First-principles data

r²SCAN+rVV10 run on fluorinated anatase TiO2(101), with 5.2 terminal F and 5.2 bridging F per nm², etch step *TiF2 + HCl(g) → *TiF2-Cl + H (on 1 O) (HCl splitting its H-Cl bond), 1.16 nm² cell finished: Ti-Cl distance at the transition state (a bond that the reaction forms) = 2.54 Å, scissile Cl–H bond length in the transition structure = 1.58 angstrom, ν_imag(TS) (lower bound) = 365 1/cm